First-principles data

gas-phase dissociative ionization e⁻ + GeHEt2 → GeEt2⁺ + H + 2 e⁻ by r2SCAN-D4//ωB97X-D3(BJ) (remark: not checked against measurements) -> thermochemical reaction threshold ΔE(0 K) 9.87 eV
gas-phase dissociative ionization e⁻ + AlH2(OiPr) → AlH2⁺ + OiPr + 2 e⁻ by PBE0-D3(BJ)//ωB97X-D3(BJ) (remark: not checked against measurements) -> thermochemical reaction threshold ΔE(0 K) 11.94 eV